Calculated properties

formula, symmetry, system, theory, result
TiIr3Ga2, P4/mmm, at 5 GPa, SevenNet-l3i5 (machine-learned potential), modulus of rigidity (Hill average) 48.66 GPa; Hill-averaged Young's modulus 137.0 GPa; elastic tensor component C11 315.3 GPa; elastic tensor component C12 216.2 GPa; elastic tensor component C13 213.5 GPa; elastic tensor component C33 301.2 GPa
RhPb2, Fm-3m, -, PET-OMat-S (machine-learned potential), modulus of rigidity (Hill average) 4.34 GPa; Hill-averaged Young's modulus 12.77 GPa; elastic tensor component C11 100.5 GPa; elastic tensor component C12 60.81 GPa; elastic tensor component C44 0.33 GPa; isotropic Poisson ratio (VRH) 0.471
Fe5Ni2, C2/m, -, EAM (force field), modulus of rigidity (Hill average) 60.84 GPa; Hill-averaged Young's modulus 161.6 GPa; isotropic Poisson ratio (VRH) 0.328; polycrystalline longitudinal sound velocity 5.423 km s⁻¹; S-wave velocity of the polycrystalline material 2.743 km s⁻¹; elastic-constant Debye temperature TD 404.0 K
Nb4Co4SiGe3, "P-43m, cubic", -, PET-OMat-S (machine-learned potential), modulus of rigidity (Hill average) 92.10 GPa; Hill-averaged Young's modulus 236.2 GPa; elastic tensor component C11 310.4 GPa; elastic tensor component C12 116.1 GPa; elastic tensor component C44 88.88 GPa; isotropic Poisson ratio (VRH) 0.282